Sr2Ca2Bi2O(100) (Imm2, #44), slab thickness = 4.8 Å by DFT-r2SCAN → E_surf 0.6 J/m2
Ti6GaAl5 (C2/m, #12) by DFT-PBEsol → lattice parameter a 7.901 Å, lattice constant b 8.036 Å, lattice parameter c 6.237 Å
ordered Si0.5Ge0.25Sn0.25 (P-4m2, #115), neutral germanium on the tin site, supercell size: 32 atoms by B3LYP → calculated largest spacing between adjacent energy levels near the Fermi level 1.118 eV, calculated gap between the highest occupied and lowest unoccupied levels 1.118 eV
baddeleyite-type hafnia, zirconium-for-hafnium substitution, 1 of 8 replaced by DFT-r2SCAN → calculated largest spacing between adjacent energy levels near the Fermi level 4.483 eV, calculated gap between the highest occupied and lowest unoccupied levels 4.483 eV; vs experimental value: undoped HfO2 (monoclinic, P21/c): band gap 6.0 eV (approximate)
ordered Mg0.5Zn0.5O(110) (P4/mmm, #123), slab thickness = 6.4 Å by HSE06@PBE → ionization potential (IP) 5.8 eV
ordered CdTe0.75Se0.25 (P-43m, #215) by DFT-PBE → calculated density 5.478 g/cm³, mean distance to the closest neighbouring atom 2.772 Å, lattice parameter a 6.513 Å, average distance from Te to its 4 nearest neighbors 2.854 Å, average distance from Se to its 4 nearest neighbors 2.723 Å
Ge13Si3 (Cm), neutral Si vacancy (site 3 of 3), 32-atom cell, Ge-rich by DFT-PBE (remark: doubtful) → defect formation enthalpy ΔH_f 2.2 eV
Se (selenium) (Pbam, #55), (110) surface, slab thickness = 10.9 Å by r2SCAN+D4 → work function Φ 5.1 eV; vs experimental value: Se (grey, P3121): work function 5.9 eV
ordered Mg0.25Cd0.25Zn0.5O (P3m1, #156) by MACE-MPA-0 (machine-learned potential) → bulk elastic modulus 110 GPa
CdIn2Se4 (cadmium indium selenide) (I-42m, #121), (101) surface, slab thickness = 5.3 Å by revTPSS → EA 4.4 eV
ScAlCTe (R3m), neutral H interstitial, 28-atom cell, from the pure elements by DFT-PBE (remark: doubtful: it includes the strain energy of another functional's geometry) → defect formation enthalpy ΔH_f -0.2 eV
IrPt(010) (Pmmn, #59), slab thickness = 5.8 Å by DFT-r2SCAN → calculated E_g 0.0 eV
Hf4S2Se3Te3 (P3m1), Zr substituting for Hf (site 3 of 4), 1 in 12 by DFT-PBE (remark: doubtful) → electronic density of states near the Fermi level (within about 0.4 eV) 0.140 states/eV per atom
TlSe-type InTlTe2(101), slab thickness = 10.8 Å by optB88-vdW (remark: doubtful: the cells may differ in a second way, such as a distortion that only some of them made, so their differences needn't come from the stated change) → ionization potential (IP) 4.5 eV
FeNbS4 (P-6m2, #187), neutral interstitial hydrogen atom, supercell size: 24 atoms by rVV10 → electronic density of states near the Fermi level (within about 0.4 eV) 0.657 states/eV per atom, spin polarization ratio near the Fermi energy -15.32 %, largest on-site spin moment 1.732 μ_B
TiCoSi(001) (Pnma, #62), slab thickness = 6.9 Å by MACE-MPA-0 (machine-learned potential) → E_surf 2.7 J/m2
PtNiSi2 (Pmc2_1, #26) by SevenNet-l3i5 (machine-learned potential) → volume per atom 14 Å3/atom
BN (boron nitride), germanium-for-nitrogen substitution in a sheet, 1 of 16 replaced by TPSS → EA 4.5 eV
Cs2Ni3P2I2 (Fmm2), Cu substituting for Ni (site 2 of 2), 8.33% Cu by DFT-PBEsol → net spin magnetization integrated over the cell 1.002 μ_B, largest on-site spin moment 0.120 μ_B
MoSSe (P-6m2, #187), phosphorus-for-sulfur substitution, x_P = 12.5% by r2SCAN+D3(BJ) (remark: doubtful: the k-mesh, or the interpolation on it, may be too coarse) → average bond length at the dopant site (3 nearest neighbors) 2.421 Å
Sc2YAlSi4O14 (C2) by DFT-r2SCAN → volume per atom 11 Å3/atom
AlBN2(11-20) (R3m, #160), slab thickness = 8.6 Å by DFT-PBE → E_surf 1.1 J/m2
MgO (magnesium oxide), (110) surface, slab thickness = 17.9 Å by rigid-ion Morse (force field) → E_surf 2.0 J/m2; vs experimental value: MgO (Fm-3m): mean surface energy 1 J/m² (298 K)
SnSSe (P3m1, #156), 2D slab, N = 3 layers by PBE+D3(BJ) (remark: doubtful) → EA 5.5 eV